First-principles data

We ran r2SCAN+U on Li4MnAlO6 [C2, no. 5] and found that its distance between the nearest manganese and oxygen atoms is 1.88 Å, its distance between the nearest aluminum and oxygen atoms is 1.89 Å and its distance between the nearest lithium and oxygen atoms is 1.99 Å.